{"formula": "amorphous In-Ga mixed oxide with a molar In-to-Ga ratio of 1:2", "case": "O atom (bonded to 1 In and 2 Ga; 3.63 Å from the defect) at an O vacancy holding two H (charge +2; as one H on metal and a hydroxyl; the missing O was bonded to 1 In and 2 Ga; nearest metals Ga at 1.9 Å, In at 2.2 Å, Ga at 2.5 Å, Ga at 2.8 Å and Ga at 3.6 Å)", "xc": "HSE06 on r2SCAN geometries", "remark": "such values missed their lab check; a learned potential made the glass", "quadrupole coupling C_Q of ¹⁷O [MHz]": 5.89}
{"formula": "polar orthorhombic (Pca21) HfO2 with Ca on 3.12% of the cation sites and W on 3.12% of the cation sites", "case": "zero stress, single Hf30CaWO64 SQS, lowest-energy unconstrained switching path found, 32 f.u. reversed", "xc": "DFT-r2SCAN", "remark": "not checked against measurements; its saddle is one of uniform reversal", "switching barrier [meV per formula unit]": 55.4}
{"formula": "α-Al2O3", "sg": "R-3c", "case": "Te on O's site, net spin 0 μB at charge +2 and 1 μB at charge +1", "xc": "DFT-HSE06", "remark": "such energies were too low in their lab check", "vertical emission energy if radiative (electron capture at charge +2) [eV]": 2.75, "vertical photoionization energy (electron release from charge +1) [eV]": 6.25, "vertical emission energy if radiative (hole capture at charge +1) [eV]": 1.86, "vertical photoionization energy (hole release from charge +2) [eV]": 5.36}
{"formula": "amorphous 10:1:1 indium-gallium-zinc oxide", "case": "O atom (bonded to 4 In; 3.76 Å from the defect) at interstitial H (charge +1; as a hydroxyl; nearest metals In at 2.7 Å, In at 2.7 Å, In at 2.9 Å, Zn at 3.1 Å and In at 3.1 Å)", "xc": "DFT-r2SCAN", "remark": "such values missed their lab check; a learned potential made the glass", "quadrupole coupling C_Q of ¹⁷O [MHz]": 1.86, "field-gradient asymmetry η": 0.47}